[harmonic transition-state theory on RPBE//rev-vdW-DF2] reaction AlH3(N(CH3)3)* → AlH2(N(CH3)3)* + H* on Al-terminated RuAl(100) precovered with 13.0 F per nm², 1.07 nm² cell (remark: the surface itself rearranges; the layer rearranges into a higher form than its reference, and a lower one may exist; no saddle, as the path falls straight to the products; may be too fast, as any rise to the separated fragments isn't counted): log10 of the unblocked reaction probability per gas-surface encounter at 300 °C (no blocking by the layer) = -0.8
[LDA] Hf-doped wurtzite AlN with Hf on 6.25% of cation sites and charge-compensating vacancies on 2.08% of cation sites, (0001) film at -1% biaxial strain, one quasi-random Al44Hf3N48 cell, uniform polarization reversal through the layered hexagonal structure (remark: the same calculation in r2SCAN+rVV10 missed its lab check; real films switch at far lower fields): intrinsic switching field from the maximum slope of the energy path, forward = 32.6 MV/cm, ideal coercive field from the steepest point of the switching energy profile, backward = 32.6 MV/cm
[HSE06 ΔSCF on r2SCAN geometries] α-GaN, pair made of Cd incorporated on the Ga sublattice and B incorporated on the Ga sublattice, charge -1, atom: Cd with 4 N at 2.19 to 2.21 Å, part of the defect (remark: such values missed their lab check, which had only other elements): Cd 3d XPS chemical shift vs. Cd on the Ga site (q = -1) = 0.09 eV
[r2SCAN with a full core hole] amorphous phase of In-Ga-Zn-O with 1:4:1 cation stoichiometry, hydroxyl's O at interstitial H (charge +1) (remark: such values missed their lab check; a learned potential made the glass; some sites include a lasting rearrangement of the glass): site-averaged oxygen K-edge X-ray absorption onset for the 6 atoms bound to 1 indium and 1 gallium (taken at 0.25 Mb after 1 eV broadening and calibration to the experimental peak of ZnO) = 533.62 eV, site-averaged oxygen K-edge X-ray absorption onset for the 3 atoms bound to 1 indium and 2 gallium (taken at 0.25 Mb after 1 eV broadening and calibration to the experimental peak of ZnO) = 533.93 eV, mean O K-edge NEXAFS onset of the 4 sites having 1 In, 1 Ga and 1 Zn as bonded neighbours (threshold of 0.25 Mb, spectra broadened by 1 eV and calibrated to the experimental peak of ZnO) = 533.89 eV, mean O K-edge centroid energy for 32 sites (528–548 eV window, 1 eV broadening, calibrated against the experimental ZnO peak) = 539.51 eV, O K-edge XANES centroid energy (min. of 32 sites, range 528–548 eV, broadening 1 eV, calibrated to the expt. ZnO peak) = 538.80 eV, highest O K-edge XAS centroid among 32 sites (528–548 eV window, 1 eV broadening, aligned to the experimental peak of ZnO) = 540.03 eV
[PBEsol ΔSCF on r2SCAN+rVV10 geometries] amorphous SiO2 with 4.1 Si-CH3 per nm², F atom (in C5H2F6O2; bonded to C; one of 6 alike) of reacted hexafluoroacetylacetone (enol) (turned into C6H5F6O2 (with CH3 from the slab, on Si)), coverage 0.69 per nm² (remark: not checked against measurements; one small patch, and a learned potential made the glass; other products may be lower): F 1s binding energy shift with respect to F bonded to C in Hhfac vapor, average of 6 like atoms = -1.39 eV
[HSE06 + transition-state theory with a kT/h prefactor] an O vacancy near the interface of amorphous SiO2 on β-Ga2O3(-201), 1.7 Å into the β-Ga2O3 from interface 1, total charge +1, reaction: H in the O vacancy → the vacancy + H on a nearby anion (remark: one path at one site in one model; an end point may not be fully relaxed; not checked against measurements): log10(k_f/s⁻¹) with zero-point energy correction at 125 °C = -5.7, log10(k_f/s⁻¹) with zero-point energy correction at 400 °C = 2.1, log10 of the backward rate constant in s⁻¹, including ZPE correction, at 125 °C = -5.8, log10 of the backward rate constant in s⁻¹, including ZPE correction, at 400 °C = 2.1
[HSE06] cubic ordered Mg0.125Zn0.875Se (F-43m), In incorporated on the Mg sublattice, an ordered alloy: nearest-neighbour distance d_NN of In (neighbour: Se), charge +1 = 2.57 Å, In dopant offset from the lattice site at q = +1 = 0.02 Å
[ωB97M-V//ωB97X-D3(BJ)] metathesis reaction MoF6 + GeH4 → MoHF5 + GeH3F in the gas phase: Eckart tunnelling factor κ at 100 °C for the highest TS = 1.1, Eckart tunnelling factor κ at 200 °C for the highest TS = 1, Eckart tunnelling factor κ at 300 °C for the highest TS = 1, Eckart tunnelling factor κ at 400 °C for the highest TS = 1
[HSE06 at r2SCAN's lattice] ordered Hf0.5Zr0.5O2 (Pc), pair made of Si incorporated on the Hf sublattice and C incorporated on the O sublattice, polar orthorhombic phase, Hf and Zr in alternate (001) planes, charge -2, at a 4-fold site of O, C1 symmetry, local vibrational mode: the 2nd highest of 3 (remark: its lab check passed, but had no case like this; the structure may be metastable in r2SCAN): vibrational frequency in the harmonic approximation = 847 cm-1
[r2SCAN-D4//ωB97X-D3(BJ)] gas-phase dissociative ionization e⁻ + Mg(EtCp)F → MgF + EtCp⁺ + 2 e⁻ (remark: not checked against measurements; a ground state's spin is unsure): thermochemical threshold at 0 K = 11.04 eV
[HSE06] orthorhombic Si2N2O (Cmc2_1), Bi incorporated on the Si sublattice, charge -2, spin 1/2, about C1 symmetry, nucleus: N with 3 Si at 1.72 to 1.74 Å, 3.18 Å from the atom with the most spin (remark: this charge is never the stable one): p contribution to the site's PAW-sphere spin magnetisation = 0.024 electrons
[HSE06] substitutional Fe on an Ga site near the amorphous Al2O3/amorphous InGa3Zn2O8 interface, 0.4 Å into the amorphous InGa3Zn2O8 from interface 1, at a site bonded to 4 O (remark: one site in one model): total spin magnetic moment (q = +2) = 3 μB, Fe–O bond length, the shortest bond of the Fe atom, in charge state +2 = 1.669 Å, Q(Fe) from IAO analysis, charge state +2 = 1.71 e, highest Hirshfeld atomic spin density, on Fe, q = +2 = 2.52 μB